First-principles data

Crystal, Symmetry, System, lab value, Method, Remark, Result
ordered Ge₀.₄Si₀.₆C, No. 156, "under biaxial strain of +3% in the (0001) plane, other dimensions fixed", -, DFT (PBEsol), -, "energy relative to the unstrained cell 32.09 meV/atom; mean in-plane stress, positive in tension 14.65 GPa"
Ti₂NbVN₄, No. 160, under biaxial strain of +1.5% in the (101̄0) plane, -, MACE-MPA-0 (machine-learned potential), -, "energy relative to the unstrained cell 5.228 meV/atom; mean in-plane stress, positive in tension 5.798 GPa"
Nb₂WCN₂, No. 156, uniaxially strained by -0.8% along [0001], -, SevenNet-0 (machine-learned potential), -, volume 11 Å³ per atom
Na₃VO₄ (sodium orthovanadate), No. 121, under biaxial strain of +1.6% in the (001) plane, -, DFT (PBEsol), -, volume 15 Å³ per atom
B32 lithium aluminide, -, under biaxial strain of +2% in the (111) plane, -, DFT (r2SCAN), without LO-TO splitting, top optical phonon 370 cm⁻¹
LaYAl2O6, P4/mmm, -, -, TPSS, doubtful, hole mass (harmonic mean over directions) 0.839 m_e
CsCl-type rhodium aluminide, -, -, -, DFT (LDA), -, volume 13 Å³ per atom
ordered AlSb₀.₂₅P₀.₇₅, No. 215, -, -, AM05, without LO-TO splitting, top optical phonon 403 cm⁻¹
TaSi4C5, P3m1, -, -, optB88-vdW, -, density of states within about 0.2 eV of the Fermi level 0.268 states/eV per atom
Co5Ge2Si3, P4/mmm, +1.5% biaxial strain in the (001) plane, -, DFT (PBEsol), -, strain normal to the (001) plane -2.083 %
ordered AlP₀.₈As₀.₂, No. 44, -, -, HSE06@PBE, -, computed smallest direct gap 2.199 eV
moissanite-6H (silicon carbide), -, starting from P63mc structure 2, -, PET-OMat-S (machine-learned potential), -, energy relative to the P63mc (form 1) structure 1.68 meV/atom
MoCrSe6, Pm, at 3 GPa, -, rVV10, -, lattice constant a 5.654 Å; lattice constant b 6.898 Å; lattice constant c 5.964 Å; density 5.072 g/cm³; mean distance to the nearest neighbour 2.246 Å; shortest distance from Cr to its first shell of neighbours 2.149 Å
ScBi2FeO6, R3, +4.5% shear strain between [11-20] and [0001], -, PBEsol0, not the ground state, largest spin moment on one atom 3.966 μB
elpasolite CLYC, -, under biaxial strain of +0.5% in the (110) plane, unstrained Cs2LiYCl6 (Fm-3m): density 3.31 g/cm³, DFT (PBE), -, density 3.171 g/cm³; mean distance to the nearest neighbour 2.868 Å; shortest distance from Y to its first shell of neighbours 2.648 Å; longest distance from Y to its first shell of neighbours 2.649 Å; strain normal to the (110) plane -0.352 %
GaAlAsSb, No. 156, -, -, GW (G₀W₀@PBE), -, computed band gap 0.8 eV